Calculated properties

K2Pb(OH)6 (space group R-3) by r2SCAN meta-GGA => electron mass (in the ab plane) 0.54 m_e, electron mass (along c) 0.46 m_e
CoTaTe₂ (space group P3m1) by r²SCAN+rVV10 => electron mass (in the ab plane) 0.76 m_e, electron mass (along c) 1.7 m_e
CaYbBr₄ (space group C2/m) by r²SCAN+rVV10 => electron mass (along b) 0.58 m_e, electron mass (along c) 0.58 m_e, electron mass (normal to the bc plane) 1.9 m_e
C₂₇H₂₀Br₂O₃ (space group P1) by r²SCAN+rVV10 => electron mass (at 4° from c) 32 m_e
AgPb2Br5 (space group C2/c) by r²SCAN+rVV10 => electron mass (at 11° from the normal to the bc plane) 0.53 m_e, electron mass (at 11° from c) 1.1 m_e, electron mass (along b) 1.6 m_e
Tl2OsBr4Cl2 (space group C2/m) by r²SCAN+rVV10 => electron mass (normal to the bc plane) 3.1 m_e, electron mass (along b) 7.5 m_e, electron mass (along c) 9.2 m_e
BaMn₂(PO₄)₂ (space group C2) by r²SCAN+U => electron mass (along a) 0.54 m_e, electron mass (along b) 0.56 m_e, electron mass (along c) 0.79 m_e
C₁₆H₁₄CdN₂O₆ (space group C2/c) by r²SCAN+rVV10 => electron mass (at 17° from c) 5.7 m_e, electron mass (at 17° from the normal to the bc plane) 9.8 m_e, electron mass (along b) 15 m_e
LuPoBr (space group Pmmn) by r²SCAN+rVV10 => electron mass (along b) 0.44 m_e, electron mass (along a) 0.73 m_e, electron mass (along c) 1.6 m_e
K₃SnGe₂Br₉ (space group P3̄m1) by r²SCAN+rVV10 => electron mass (in the ab plane) 0.27 m_e, electron mass (along c) 0.22 m_e
AgGa₅Te₈ (space group C2) by r²SCAN+rVV10 => electron mass (along c) 0.13 m_e, electron mass (along a) 0.19 m_e, electron mass (along b) 0.21 m_e
NiFeO₃ (space group R3) by r²SCAN+U => electron mass (in the ab plane) 3.6 m_e, electron mass (along c) 3.3 m_e
LiTlPbCl₆ (space group P3̄1c) by r²SCAN+rVV10 => electron mass (in the ab plane) 1.9 m_e, electron mass (along c) 2.0 m_e
CaLaTi₂O₆ (space group Pc) by r²SCAN+U => electron mass (along b) 0.81 m_e, electron mass (at 7° from a) 1.0 m_e, electron mass (at 7° from the normal to the ab plane) 1.9 m_e
SrInMoF₆ (space group P3̄1c) by r²SCAN+U => electron mass (in the ab plane) 1.1 m_e, electron mass (along c) 0.49 m_e
Cs5AuPoO2 (space group P4/mmm) by r²SCAN+rVV10 => electron mass (in the ab plane) 1.2 m_e, electron mass (along c) 0.67 m_e